Computed values

MACE-MPA-0 (machine-learned potential) gives BaAlAsPO8 in #156 (remark: doubtful: the cell and its end members may not have kept one structure) an energy of mixing from BaAlP2O8 and BaAlAs2O8 in the P-3m1 structure of 13.15 meV/atom.